At the SOGGA level, a (001) slab of TiCaF6 in Fm-3m (16.5 Å thick film) (remark: doubtful: it includes the strain energy of another functional's geometry) shows a surface formation energy of 0.28 J/m^2.
According to GAM, a (001) slab of ZnSc2N in Cmcm (13.3 Å thick film) has an E_vac − E_F of 3.45 eV.
According to DFT (r2SCAN), a neutral antimony-on-aluminum antisite defect (next to 1 As and 3 Sb) in Al3Ga3AsSb5 in Pm (24-site supercell) has a calculated HOMO-LUMO energy gap ΔE_HL of 0.000 eV.
According to hybrid DFT (HSE06), Y3C in Immm (remark: doubtful: it includes the strain energy of another functional's geometry) has an E_form of -0.26 eV atom⁻¹.
At the DFT (r2SCAN) level, indium substituting for tin in SnCuAg2S4 in I-4 (1 of 4 replaced) shows a cell length a of 5.696 Å, a cell parameter along the c axis of 10.92 Å, an average distance from the dopant site to its 4 nearest neighbors of 2.471 Å and a ΔV_atom/V_atom of -0.154 %.
According to DFT (PBEsol), ordered Zr0.5Ti0.5GeTe in P4mm has an isotropic shear modulus μ (Hill approximation) of 66.84 GPa, a VRH Young's modulus of 163.9 GPa, an elastic constant C11 of 166.7 GPa, an elastic constant C12 of 71.28 GPa, an elastic constant C13 of 67.26 GPa and an elastic constant C33 of 154.4 GPa.
According to DFT (PBEsol), a neutral Cr vacancy in Cr2Ir9Ni in P4/mmm (48-atom cell, from the pure elements) has a formation energy E_f of 3.12 eV.
At the HSEsol level, the (100) surface of MgMo2Si2 in P4/mbm (13.2 Å film) shows an electronic density of states near the Fermi level (within about 0.2 eV) of 0.376 states/eV per atom.
According to DFT (LDA), ordered Sn0.375Si0.625 in P3m1 (remark: doubtful) has an electronic density of states near the Fermi level (within about 0.4 eV) of 0.178 states/eV per atom.
At the PBEsol+D3(BJ) level, Cd3PI3 in Pm shows a calculated largest gap near E_F of 1.253 eV and a calculated HOMO-LUMO energy gap ΔE_HL of 1.253 eV.
According to DFT (PBEsol), NaSiGe5 in Cmc2_1 has a crystal density of 4.610 g/cc, a mean nearest-neighbour distance of 2.571 Å, a cell length a of 4.311 Å, a unit-cell parameter b of 10.95 Å, a cell parameter along the c axis of 12.64 Å and an average distance from Si to its 4 nearest neighbors of 2.440 Å.
According to DFT (PBEsol), a (111) slab of Cu2Co in Fm-3m (6.3 Å thick film) has a mean nearest-neighbour distance of 2.315 Å, a z_max − z_min of the slab's atomic positions of 3.842 Å and a minimum atomic pair distance r_min of 2.299 Å.
At the MACE-MPA-0 (machine-learned potential) level, Sc2ZrIn in I4/mmm shows a K_0 of 63 GPa.
At the N12 level, Cu substituting for Pd (6-fold site) in Pd2TlSe3 in P-3m1 (1 in 12) (remark: doubtful) shows a calculated HOMO-LUMO energy gap ΔE_HL of 0.000 eV.
According to DFT (PBEsol), fluorine substituting for nitrogen (site 1 of 4) in Ti6ZrN7 in R-3m (4.76% F-doped) has an electronic density of states near the Fermi level (within about 0.4 eV) of 0.403 states/eV per atom.
At the HISS level, a (100) slab of NbNaK2Se4 in I-42m (8.0 Å thick film) (remark: doubtful: the cells may differ in a second way, such as a distortion that only some of them made, so their differences needn't come from the stated change) shows a calculated band gap of 2.95 eV.
According to DFT (r2SCAN), a (001) slab of CdO in Pm-3n (11.4 Å thick film) has an ionization energy of 5.51 eV.
According to DFT (PBEsol), a neutral lithium vacancy defect in FeMgLiO3 in C2 (36-atom simulation cell, with respect to the elemental phases) has a formation energy E_f of 3.10 eV.
According to DFT (LDA), a (100) slab of NiCoGe in Pmc2_1 (9.4 Å thick film) has an E_vac − E_F of 4.92 eV.
According to DFT (PBEsol), zirconium substituting for strontium in Al9Y2Sr in R-3m (1 of 4 replaced) has an electronic density of states near the Fermi level (within about 0.4 eV) of 0.473 states/eV per atom.
At the vdW-DF level, a (100) slab of MnK2I5 in I4mm (8.3 Å thick film) shows an ionization energy of 5.81 eV.
At the r2SCAN+SOC level, Zr2Mg in C2/m shows an electronic density of states near the Fermi level (within about 0.4 eV) of 0.748 states/eV per atom.
At the DFT (PBEsol) level, a (10-10) slab of Zn3RhCa2 in P6_3/mmc (4.6 Å thick film) shows an electronic density of states near the Fermi level (within about 0.2 eV) of 0.690 states/eV per atom.
At the DFT (PBEsol) level, the (110) surface of TiNiZnIn in F-43m (4.4 Å film) shows an electronic density of states near the Fermi level (within about 0.2 eV) of 1.044 states/eV per atom.
According to DFT (r2SCAN), a neutral antimony vacancy defect (site 6 of 6) in ordered Ga0.625Al0.375As0.25Sb0.75 in Pm (32-atom simulation cell, with respect to the elemental phases) has a formation energy E_f of 3.16 eV.
According to HISS+SOC, a free-standing 2D crystal of Bi5SbS3Te6 in Cm (thickness 1 layer) (remark: doubtful) has an electron affinity (EA) of 4.96 eV.
At the MS-B86bl level, a (010) slab of ordered Mg0.4Cd0.6S0.4Se0.6 in Cm (4.2 Å thick film) shows an electron affinity (EA) of 3.20 eV.
According to DSH, a neutral O interstitial in KLiMnCl6 in P312 (27-atom cell) (remark: doubtful) has a calculated largest gap near E_F of 2.294 eV.
At the DFT (PBEsol) level, a (311) slab of L12 Ir3Ti (5.8 Å thick film) shows an electronic density of states near the Fermi level (within about 0.2 eV) of 1.008 states/eV per atom.
According to DFT (r2SCAN), calcium substituting for strontium in SrLiBO3 in P2_1/c (1 of 4 replaced) has a cell length a of 6.482 Å, a unit-cell parameter b of 6.592 Å, a cell parameter along the c axis of 7.730 Å, an average distance from the dopant site to its 7 nearest neighbors of 2.488 Å and a ΔV_atom/V_atom of -1.985 %.
According to DFT (r2SCAN), a neutral copper vacancy defect in Cu2AgNi in P4/mmm (32-site supercell) has an electronic density of states near the Fermi level (within about 0.4 eV) of 0.716 states/eV per atom.
According to DFT (r2SCAN), a (11-20) slab of ordered KHgAs0.5Sb0.5 in P3m1 (9.3 Å thick film) has a surface formation energy of 0.32 J/m^2.